First-principles data

crystal; space group; system; method; remark; result
MgNiGaO4; Imma; -; PBEsol; -; "density of states within about 0.4 eV of the Fermi level 0.243 states/eV per atom; spin polarisation near the Fermi level 60.19 %; largest spin moment on one atom 0.726 μB"
VAu2; Cmcm; +2.4% biaxial strain in the (010) plane; vdW-DF2; -; "density of states within about 0.4 eV of the Fermi level 0.874 states/eV per atom; largest spin moment on one atom 2.276 μB"
SrPd4O8; R-3m; on the lattice of SrNi4O8; PBEsol; doubtful: the cells may be in different spin or electronic states, so their differences needn't come from the stated change; density of states within about 0.4 eV of the Fermi level 0.710 states/eV per atom
In2AsP; P4/nmm; -; HSE06; -; density of states within about 0.4 eV of the Fermi level 0.411 states/eV per atom
MnFe4Pt3; Pm; +2% biaxial strain in the (001) plane; HSE06; -; "density of states within about 0.4 eV of the Fermi level 0.332 states/eV per atom; largest spin moment on one atom 4.043 μB"
ZnRhF6; P-3; -; PBEsol; -; "density of states within about 0.4 eV of the Fermi level 0.645 states/eV per atom; spin polarisation near the Fermi level -38.32 %; largest spin moment on one atom 0.548 μB; energy relative to the R-3 order 117.0 meV/atom"
Li3AsSSe3; Cc; -; PBEsol; -; "density of states within about 0.4 eV of the Fermi level 0.283 states/eV per atom; energy relative to the Cm order with 50% unlike pairs 53.12 meV/atom"
NbW2MoS8; P3m1; -; rVV10; -; density of states within about 0.4 eV of the Fermi level 0.208 states/eV per atom
Ti2Al3Ru3; R-3m; -; AM05; -; density of states within about 0.4 eV of the Fermi level 0.813 states/eV per atom
TaNbN2; Pm; Pm order with 42% unlike pairs; MVS; -; density of states within about 0.4 eV of the Fermi level 0.108 states/eV per atom
Mo3Co4Ni5; P4/mmm; -1.5% uniaxial strain along [110]; WC; -; density of states within about 0.4 eV of the Fermi level 1.287 states/eV per atom
Ca3Cu2O4Cl2; I4/mmm; -2% biaxial strain in the (100) plane; rev-vdW-DF2; -; density of states within about 0.4 eV of the Fermi level 0.144 states/eV per atom
ScCoC; P42/mmc; spins alternating (001) planes; r2SCAN-L; -; density of states within about 0.4 eV of the Fermi level 0.645 states/eV per atom
Hf2IrPtCu2Al2; Pmmm; -; PBEsol; -; "density of states within about 0.4 eV of the Fermi level 0.399 states/eV per atom; energy relative to the P-4m2 order 100.1 meV/atom"
Co2Pt2Ni3Al7; P4/mmm; -1% biaxial strain in the (001) plane; HSE06; -; "density of states within about 0.4 eV of the Fermi level 0.263 states/eV per atom; energy relative to the unstrained cell 1.443 meV/atom; mean in-plane stress, positive in tension -2.278 GPa"
Fe13CoIr2; P4/mmm; -; rev-vdW-DF2; -; "density of states within about 0.4 eV of the Fermi level 0.928 states/eV per atom; spin polarisation near the Fermi level 5.03 %; largest spin moment on one atom 2.460 μB"